First-principles data

Formula; Space group; Method; Result
Na2Sr3CeS6; C2/m; r2SCAN+rVV10; "hole mass (at 3° from a) 1.9 m_e; hole mass (along b) 3.2 m_e; hole mass (at 3° from the normal to the ab plane) 4.7 m_e"
C7H5ONS; P21; r2SCAN+rVV10; "hole mass (along a) 3.0 m_e; hole mass (normal to the ab plane) 9.8 m_e; hole mass (along b) 45 m_e"
C9H16N2O3; P-1; r2SCAN+rVV10; "hole mass (at 27° from the normal to the bc plane) 13 m_e; hole mass (at 18° from b) 22 m_e; hole mass (at 10° from the normal to the ab plane) 43 m_e"
CsTl2PbBr5; Immm; r2SCAN+rVV10; "hole mass (along a) 0.26 m_e; hole mass (along c) 0.55 m_e; hole mass (along b) 1.7 m_e"
C4H6S4; P21/c; r2SCAN+rVV10; "hole mass (at 12° from the normal to the ab plane) 1.6 m_e; hole mass (at 12° from a) 4.7 m_e; hole mass (along b) 7.0 m_e"
NaPbIn2Br6; R3; r2SCAN+rVV10; "hole mass (in the ab plane) 0.74 m_e; hole mass (along c) 4.1 m_e"
In3SnBr5; P212121; r2SCAN+rVV10; "hole mass (along c) 1.1 m_e; hole mass (along a) 1.2 m_e; hole mass (along b) 1.6 m_e"
C18H16O5; P-1; r2SCAN+rVV10; "hole mass (at 3° from [11−1]) 3.0 m_e; hole mass (at 15° from [1−1−1]) 44 m_e"
K2AgLaCl6; P21/c; r2SCAN+rVV10; "hole mass (normal to the ab plane) 1.9 m_e; hole mass (along b) 5.0 m_e; hole mass (along a) 5.8 m_e"
K2SrBr4; Pbam; r2SCAN+rVV10; "hole mass (along b) 2.1 m_e; hole mass (along c) 2.5 m_e; hole mass (along a) 5.0 m_e"
KLi2VO4; I-42m; r2SCAN meta-GGA; "hole mass (in the ab plane) 3.9 m_e; hole mass (along c) 6.4 m_e"
CsRbPdCl4; Pmmm; r2SCAN+rVV10; "hole mass (along a) 4.4 m_e; hole mass (along b) 19 m_e; hole mass (along c) 36 m_e"